First-principles data

[r2SCAN+rVV10] FeTe2, (010) film, about 9 Å thick: net magnetic moment μ = 0.44 μB per atom
[HSE06] MnZnBr4 (P2/m): net magnetic moment μ = 0.83 μB per atom
[PBE+U] VO2 (vanadium(IV) oxide) (Pnma): net magnetic moment μ = 0.33 μB per atom
[PBE] CoFe (R-3m), (10-10) surface, 5.7 Å film: net magnetic moment μ = 2.21 μB per atom
[LDA] Fe2CoNi (P4/mmm): net magnetic moment μ = 1.85 μB per atom
[PBE] MoMn (Cmmm), (010) surface, 10.6 Å film (remark: doubtful): net magnetic moment μ = 0.70 μB per atom
[PBE] Pd2Ni3 (I4/mmm), (110) surface, 5.7 Å film: net magnetic moment μ = 0.57 μB per atom
[LDA (VWN)+U] CdCl2-type cobalt dichloride (R-3m), 2D sheet, 2 layers: net magnetic moment μ = 1.00 μB per atom
[PBE] Cs2MnF6 (Fm-3m): net magnetic moment μ = 0.33 μB per atom
[PBE] Co2GaSn (P4/mmm), (110) surface, 6.4 Å film: net magnetic moment μ = 0.22 μB per atom
[PBE] MnFe2 (P-3m1), (0001)-oriented surface, 4.9 Å film: net magnetic moment μ = 1.58 μB per atom
[revPBE] CaCo2P2 (I4/mmm), (100) surface, 5.8 Å film: net magnetic moment μ = 0.00 μB per atom
[r2SCAN] Rb2NaCoF6 (Fm-3m), (110)-oriented surface, 6.1 Å film: net magnetic moment μ = 0.40 μB per atom
[PBEsol] NiCu4, (001)-cut slab, about 11 Å thick ({311} on the underlying cubic axes), with Fe for the outermost Cu: net magnetic moment μ = 0.69 μB per atom
[RPBE] CoCu5 (P2/m): net magnetic moment μ = 0.23 μB per atom
[PBE] Ca2CrReO6 (Fm-3m) (remark: doubtful): net magnetic moment μ = 0.10 μB per atom